Simulation summary

Si, pair made of a Li interstitial and a lattice vacancy, net charge +1, S = 1 spin state, roughly Cs-symmetric by PBEsol on HSE06 geometries => net spin on all the Li atoms 0.22 electrons, net spin on all the Si atoms 1.78 electrons
amorphous Si<sub>3</sub>N<sub>4</sub> surface with 4.3 NH<sub>2</sub> nm⁻² and 4.3 NH nm⁻², reaction N-H* + Mo(NtBu)2(NMe2)2 → N-Mo(NtBu)2(NMe2)* + HNMe2 (Mo(NtBu)2(NMe2)2 = bis(tert-butylimido)bis(dimethylamido)molybdenum) at a full inhibitor layer of acetic acid (bound by AcOH + NH2* → C2H3O2* + NH3; 4.3 per nm²), simulation cell cross-section 1.16 nm² by rev-vdW-DF2//r2SCAN+rVV10 (remark: not checked against measurements; an unconfirmed saddle; its edge-sharing tetrahedra may be unusually reactive; one patch of a glass that a learned potential made; the slab has a lower form) => transition-state energy (relative to the separated reactants) 1.54 eV, shift of the transition-state energy by the inhibitor (inhibited less uninhibited surface, each at its best site) 1.76 eV
a 5-atom Mo cluster on fluorinated α-Al2O3(0001), with 15.3 bridging F per nm², lowest heaped or upright form by r2SCAN+rVV10 => shortest Mo-Mo distance within the cluster 2.26 Å, shortest distance to a surface F atom 2.42 Å, net Bader charge on the cluster 0.11 e, net Hirshfeld spin moment on the cluster 0.0 μB, adhesion energy against the free cluster frozen in this shape (positive if bound) 0.74 eV
reactant complex of the gas-phase reaction CoCp(CO) + Si(NH2)(OSiH3)3 → CoH(NHSi(OSiH3)3)Cp(CO), triplet; second reactant: a molecular model of an amino group on oxide; surface modeled: silicon oxynitride by ωB97X-D3(BJ) => H-N distance (bond that the reaction breaks) 1.01 Å, H-N Mayer bond order (bond that the reaction breaks) 0.91, Co-H distance (bond that the reaction forms) 2.66 Å, Co-H Mayer bond order (bond that the reaction forms) 0.02, Co-N distance (bond that the reaction forms) 2.21 Å, Co-N Mayer bond order (bond that the reaction forms) 0.31